DFT results

transition-state theory on rev-vdW-DF2//r2SCAN+rVV10 predicts that tetrakis(ethylmethylamido)hafnium adsorbed on a full inhibitor layer of butanal (bound by butanal → C4H7O* + ½ H2; 3.8 per nm²) on clean (0001) facet of Ru (1.57 nm² cell, gas at 10 Pa) (remark: not checked against measurements; with estimated vibrations) has a log10 θeq of the intact molecule at 250 °C, neglecting reactions of -10.9.
r2SCAN-D4//ωB97X-D3(BJ) gives the gas-phase dissociative electron attachment e⁻ + GeH(vinyl) → Ge(vinyl)⁻ + H (remark: not checked against measurements) a 0 K thermochemical limit for the reaction of 1.60 eV.
r2SCAN+rVV10 gives the removal of one surface atom as Ni(g) on initially clean Ni(110) after adsorption of 17.7 H atoms per nm² (0.68 nm² cell) (remark: not checked against measurements; an upper bound; its electronic state is in doubt) a lowest removal energy found among the sites, with any ligands supplied by the surface of 5.12 eV.
r2SCAN+rVV10 predicts that the polar Pca2₁ phase of ZrO₂ with 25 cat.% Ce (stress-free, one quasi-random Zr24Ce8O64 cell) (remark: the polar phase is strongly distorted) has an average low-frequency dielectric constant at constant strain of 35.9, a clamped static relative permittivity along a (long axis) of 25.3, a static dielectric constant along b at fixed strain of 31.9 and a static dielectric tensor component ε33 at fixed strain, with 3 along the polar axis c of 50.5.
scalar-relativistic r2SCAN gives an isolated pair of neutral C and Zr atoms (lowest electronic state found) a highest occupied one-electron energy level at an internuclear separation of 0.9 Å of -2.97 eV, a highest occupied one-electron energy level at an internuclear separation of 1 Å of -2.29 eV, a highest occupied one-electron energy level at an internuclear separation of 1.1 Å of -3.13 eV, a highest occupied one-electron energy level at an internuclear separation of 1.2 Å of -3.33 eV, a highest occupied one-electron energy level at an internuclear separation of 1.3 Å of -3.54 eV and a highest occupied one-electron energy level at an internuclear separation of 1.4 Å of -3.59 eV.
ωB97M-V//ωB97X-D3(BJ) gives gaseous OsO3F2 (name: difluorotrioxoosmium) (remark: spin-contaminated) a weight of O-centered 2p orbitals in the vertical-ionization hole orbital of 91 %, a weight of F-centered 2p orbitals in the vertical-ionization hole orbital of 7 % and a r_rms (ionized orbital, vertical ionization) of 1.8 angstrom.
ωB97M-V//ωB97X-D3(BJ) predicts that the gas-phase dissociation WPhF5⁺ (rearranged) → WF5 + Ph⁺ (remark: not checked against measurements) has an E_diss at 0 K of 1.42 eV.
RPBE//rev-vdW-DF2 gives dissociation of adsorbed CH₃NH into CH₂NH* and H* on Si-terminated Mo₅Si₃(110) (remark: not checked against measurements) a reaction energy at infinite separation of the adsorbed species of 0.23 eV.
r2SCAN-D4//ωB97X-D3(BJ) predicts that electron-impact dissociative attachment of GeH₂F gas forming GeH₂ and F⁻ (remark: not checked against measurements) has a 0 K thermochemical limit for the reaction of 1.13 eV.
r2SCAN+rVV10 gives fluorinated monoclinic HfO2(001), with 7.6 bridging F per nm², after adsorbing 1.9 HF per nm² (1.05 nm² cell) (remark: from a provisional projection; the starting surface has a lower form) a mean ICOHP for F-Hf pairs where the added F binds to 1 Hf of -6.51 eV and a mean F-Hf bond order (ICOBI) for added F bonded to 1 Hf of 0.75.
transition-state theory on HSE06-D3(BJ)//r2SCAN+rVV10 predicts that the reaction O-H* + SiMe(OMe)3 → O-SiMe(OMe)2* + MeOH (first ligand exchange) on amorphous SiO2 with 4.1 OH per nm² (1.45 nm² cell) (remark: r2SCAN+rVV10 missed its lab check on barriers; one patch of a glass that a learned potential made) has a log10(k/s⁻¹) from the adsorbed state at 100 °C of -5.3, a log10(k/s⁻¹) from the adsorbed state at 200 °C of -1.7, a log10(k/s⁻¹) from the adsorbed state at 300 °C of 0.7 and a log10(k/s⁻¹) from the adsorbed state at 400 °C of 2.4.
ωB97M(2)//PBE0-D3(BJ) predicts that the gas-phase reaction WO2I2 → WOI2 + O (remark: not checked against measurements) has a reaction enthalpy at 298 K of 687.0 kJ/mol.
r2SCAN+rVV10 gives an inhibitor layer of 1,2,4-triazole (bound by triazole → C2H2N3* + ½ H2) on clean TiN(100) (1.78 nm² cell) (remark: this method missed its lab check on layers' densities and losses) a ΔE per molecule added, θ = 3.9 → 4.5 nm⁻² of -1.95 eV, a ΔE per molecule added, θ = 4.5 → 5 nm⁻² of -1.56 eV, a ΔE per molecule added, θ = 5 → 5.6 nm⁻² of -1.43 eV and a ΔE per molecule added, θ = 5.6 → 6.2 nm⁻² of 0.89 eV.
HSE06-D3(BJ)//r2SCAN+rVV10 gives the reaction H2(g) → H* + H* (dissociative adsorption) at the two atoms of one dimer (bare As and bare As) on bare c(4×4)β-reconstructed GaAs(001) surface (the dimer is the middle one of its block, 1.28 nm² cell) (remark: not checked against measurements; other bonds change too) a reaction energy relative to the separated reactants of 1.10 eV.
rev-vdW-DF2 gives CH₃CH₂CH₃* decomposition to CH₃CHCH₃* + H* on the Si termination of C49-TiSi₂(021) in the a < c < b cell setting (remark: this method missed its lab check) a forward barrier Ea,fwd, referenced to the adsorbed reactant of 1.41 eV and a transition-state energy relative to the gas-phase reactant of 1.13 eV.
HSE06 ΔSCF on r2SCAN+rVV10 geometries predicts that a Ru atom (bonded to 10 C, and to Zn of the surface) of intact adsorbed Ru(EtCp)2 on clean amorphous InGaZnO₄ (coverage 0.86 per nm²) (remark: its lab check passed, but had no case like this; one small patch, and a learned potential made the glass; its calibration, in a metal, may not carry over; a bond of the surface opens; less sure for a transition metal in a compound) has a Ru 3d5/2 binding energy (referenced to the vacuum level of the adsorbate-free surface, calibrated to one measured line) of 287.23 eV.
PBE0-D3(BJ) gives gaseous MoO2Cl2(py) (py: pyridine) a total dipole moment of 7.46 D, a HOMO energy level of -8.39 eV, a calculated HOMO–LUMO gap of 5.20 eV, a zero-point energy (ZPE) of 265.1 kJ/mol, a standard molar entropy at 298 K of 453 J/(mol K) and a harmonic wavenumber of the most intense infrared absorption of 394 cm-1.
HSE06 hybrid DFT predicts that an added C atom (bonded to 1 C at 1.26 Å and 2 Si at 1.89 Å; 7.3 Å into the 4H-SiC from the interface) at interstitial C (charge +2; 7.3 Å into the 4H-SiC from the interface) in a stack of SiO2 on 4H-SiC(11-20) (remark: one small model of the interface) has a ground-state intrinsic atomic orbital (IAO) charge on the carbon atom of -0.30 e.
RPBE//rev-vdW-DF2 gives the SiHF_ads → SiH_ads + F_ads step on the Ru/Si-terminated surface of CsCl-type RuSi(110) (remark: not checked against measurements) a reaction energy at infinite separation of the adsorbed species of 0.77 eV.
ωB97M-V/C-PCM//B3LYP-D4 gives the aqueous cleavage of the Ga-O bond of Ga(OH)2(H2O)-OSn(OH)3 (a cluster model of an oxide of In, Ga, Zn or Sn, such as IGZO or ITO) by oxalic acid (3 further explicit waters, etchant at 1 mol/L, a path on which the metal first binds the new group) (remark: this method missed its lab check; the change with temperature is unreliable; the metal has fewer neighbors than in many solids, so may react far more easily than its film; the metal may hold too few waters; ωB97M-V's barriers on metals are below measured ones; forms with a further bridge, which can be much lower, were left out) a log10(k_Eyring/s⁻¹) per bond at 80 °C with 1 mol/L etchant of 3.6.
LAK on r2SCAN geometries gives a Ga atom (with a share of the trapped electrons; neighbours O at 1.85, 1.85 and 1.97 Å; nearest metal In at 2.77 Å; 5.24 Å from the defect) at interstitial H (charge -1; as a hydroxyl; nearest metals Ga at 2.4 Å, Zn at 2.6 Å, Ga at 2.6 Å, Ga at 2.6 Å and In at 2.9 Å) in amorphous indium gallium zinc oxide with an atomic ratio of In:Ga:Zn = 2:1:1 (remark: such values missed their lab check; a learned potential made the glass; the structure isn't a minimum in HSE06; metals trap two of the electrons, and in HSE06 such forms are almost never as stable as charge +1; includes a lasting rearrangement of the glass) a gallium-71 quadrupolar coupling C_Q of 17.4 MHz and an asymmetry parameter of the nuclear quadrupole interaction of 0.77.
scalar-relativistic r2SCAN gives an isolated pair of neutral Cu and W atoms (lowest electronic state found, relative to the separate atoms) (remark: not checked against measurements; lacks spin-orbit coupling, which matters here) a pair potential V(r) at r = 1 Å of 146.4 eV, a pair potential V(r) at r = 1.1 Å of 89.37 eV, a pair potential V(r) at r = 1.2 Å of 54.73 eV, a pair potential V(r) at r = 1.3 Å of 33.55 eV, a pair potential V(r) at r = 1.4 Å of 20.46 eV and a pair potential V(r) at r = 1.5 Å of 12.24 eV.
RPBE on rescaled r2SCAN geometries predicts that a free-standing 1.76 nm thick (111) film of Rh (metallic rhodium) [Fm3̄m] (8 atomic layers, with 8 F atoms/nm² adsorbed in an ordered layer on the top face, 300 K, current along [10-1]) (remark: not checked against measurements) has a conductance per unit width in the ballistic limit of 35.5 G₀/nm, a specific ballistic conductance Gb/A of 1.55 ×10¹⁵ S/m², a ratio of ballistic conductance per cross-sectional area to that of the bulk of 0.685 and a σ/σ_bulk in the constant relaxation time approximation with τ = τ_bulk of 0.475.
PBE0-D3(BJ)/SMD//B3LYP-D4 with no outer waters gives the aqueous equilibrium [Ce(HO2)2(H2O)5]⁺ + HO2⁻ ⇌ [Ce(HO2)3(H2O)3] + 2 H2O (ligand, in any protonation state: peroxide) (remark: the same calculation in ωB97M-V/SMD missed its lab check; the method's mean absolute error on like measurements is 8.8 log units) a log10 of the complex formation constant at 25 °C of 10.3.